According to r2SCAN, a neutral Sc antisite on the Pt site (11-fold site) in ScPt5P [P4/mmm] (28-atom supercell, elemental reference states) has a defect formation energy of -0.51 eV. At the PET-MAD-S 1.6 (machine-learned potential) level, a neutral C monovacancy (next to 6 Mo) in CrMo3C2N2 [P3m1] (32-atom supercell, elemental reference states) shows a defect formation energy of 0.90 eV.